* Bi₂S₃ in P1̄, neutral V_S defect (4-fold site), 30-atom simulation cell: r²SCAN average outward breathing displacement of the defect's nearest neighbours -0.186 Å, maximum host-atom displacement 0.642 Å
* Zn₂Al₃ in P3̄m1, (0001)-oriented surface, slab thickness = 11.5 Å: GGA-PBEsol DOS within ~0.2 eV of E_F 0.456 states/eV per atom
* HfNbS2Te2 in P2/m, sheet, 2 layers: r²SCAN+D3(BJ) avg. NN distance r_NN 2.604 Å, vertical distance between the top and bottom atoms 10.35 Å, mean interlayer spacing ⟨d⟩ 6.522 Å
* GeBi₄Te₇ in P3̄m1, Nb_Bi defect (site 2 of 2), 1 out of 12: r²SCAN+rVV10 substitution energy E_sub 0.26 eV
* Pd₇Au₅ in C2/m, (100)-oriented surface, slab thickness = 19.2 Å: r²SCAN work function φ 5.22 eV
* K₂MnHgCl₆ in P1̄, (110)-oriented surface, slab thickness = 3.6 Å: GGA-PBEsol (remark: not the ground state) E_surf 0.15 J m-2
* A15 Cr₃Si, In_Cr defect, 1 out of 24: HSE DOS within ~0.4 eV of E_F 0.473 states/eV per atom
* ordered Cs₀.₅Rb₀.₅ZnP in P3̄m1, Ba_Cs defect, 1 out of 4: HSE computed largest gap near E_F 0.900 eV, computed ε(lowest unoccupied) − ε(highest occupied) 0.000 eV
* BaPd₂P₄ in I4/mmm: PET-OMat-S (machine-learned potential) E_form -0.67 eV atom⁻¹
* In₄Ga₂Te₃Se₃ in Cm, ultrathin sheet, 2-layer slab: rVV10 (remark: doubtful) CBM depth below vacuum 4.60 eV
* Ta₃Mo₂Rh in Cmmm, (010)-oriented surface, slab thickness = 20.1 Å: PET-OMAD-S (machine-learned potential) E_surf 3.30 J m-2
* AgCuSb in P4/nmm, (100)-oriented surface, slab thickness = 12.5 Å: r²SCAN avg. NN distance r_NN 2.658 Å, geometric slab thickness excluding atomic radii 10.99 Å, minimum nearest-neighbour distance 2.590 Å
* Y₅PtZn₄ in P4/mmm: LDA DOS within ~0.2 eV of E_F 0.878 states/eV per atom
* Ba₄BiTeO in P2₁/m, neutral V_Bi defect, pure-element reservoirs, 28-atom supercell: HSE (remark: doubtful: it includes the strain energy of another functional's geometry) formation energy 3.72 eV
* SbGaS₂Te in Cc: HISS computed minimum vertical band gap 1.992 eV, directional harmonic mean hole mass ⟨1/m_h*⟩⁻¹ 0.368 m_0
* Fe₄Pt₃Ni₉ in Cmmm: PBEsol+DMFT highest long-lived on-site d-electron moment in the paramagnetic (PM) phase 2.657 μB, max. d-shell μ_inst 2.852 μB
* BiGaO₃ in Cm: HSE computed bandgap 3.44 eV
* V₅Ga₂Si in I4/mcm, Al_Ga defect, with 12.5% aluminum: GGA-PBEsol DOS within ~0.4 eV of E_F 0.617 states/eV per atom
* ordered In₀.₈₇₅Ga₀.₁₂₅P₀.₇₅Sb₀.₂₅ in Cm, Al_In defect (site 4 of 5), 1 out of 14: r²SCAN+D3(BJ) substitution energy E_sub -0.47 eV
* Co₈N in Fm3̄m, P_N defect, 1 out of 4: HSE total magnetic moment per cell 56.63 μB, maximum site-projected spin moment 2.144 μB
* Ti₃In₃Al₂ in P6̄2m, (101̄0)-oriented surface, slab thickness = 6.4 Å: MS0 DOS within ~0.2 eV of E_F 0.803 states/eV per atom
* Ga₂SSe₂ in Imm2: GW (G0W0 from r²SCAN) computed largest gap near E_F 2.614 eV, computed ε(lowest unoccupied) − ε(highest occupied) 2.614 eV
* Ti₆GeSi₂ in P31m: LDA DOS within ~0.4 eV of E_F 0.759 states/eV per atom
* ordered Rb₁.₅K₀.₅AgSb in Pm, Na_K defect, 1 out of 4: r²SCAN lattice constant a 6.727 Å, lattice constant b 6.396 Å, unit cell dimension c 7.041 Å, mean dopant-site bond length (CN = 15) 3.986 Å, volume change per atom -1.011 %
* Y₈Sb₃Te₄S in R3̄m, Ge_Sb defect, 1 out of 6: HISS DOS within ~0.4 eV of E_F 0.348 states/eV per atom
* Ba₂GaSnAs in P2₁/m: r²SCAN cell volume per atom 36.1 Å^3/atom
* In₂Te in P3̄m1, (0001)-oriented surface, slab thickness = 11.0 Å: WC (remark: doubtful) work function φ 3.49 eV
* Sr2Pd4Ge3Si in P-4m2, neutral Sr vacancy, 30-atom cell, from the pure elements: GGA-PBEsol formation energy 3.77 eV
* Cs2Rh2Se3S in Cm: LDA computed bandgap 0.73 eV
* Zr₃ZnN in Cmcm, neutral V_Zr defect (14-fold site), pure-element reservoirs, 30-atom supercell: r²SCAN formation energy 3.69 eV
* Sr₂Au₄InSn₃ in P4̄m2: r²SCAN lattice constant a 4.693 Å, unit cell dimension c 11.34 Å
* FeCoMn₄ in P2₁/m: GGA-PBEsol (remark: doubtful) cell volume per atom 10.5 Å^3/atom